Calculated properties

According to DFT-r2SCAN, Ca3TaO6 in C2/m (+4.5% biaxial strain in the (100) plane) has a volume of 14.4 Å³ per atom.
At the WC level, B7Bi3As2Sb2 in R3m (remark: doubtful: it includes the strain energy of another functional's geometry) shows a formation energy of 0.53 eV per atom.
At the DFT-PBEsol level, Tl2NbO3F in I4mm (-1.5% uniaxial strain along [100]) shows an energy relative to the unstrained cell of 1.841 meV/atom and a uniaxial stress, positive in tension of -2.188 GPa.
At the HSEsol level, AsCuZr$_3$ in Cmcm, #63 (remark: doubtful: it relaxed to a cell whose proportions differ from the given one's by over 8%) shows a volume of 20.0 Å³ per atom.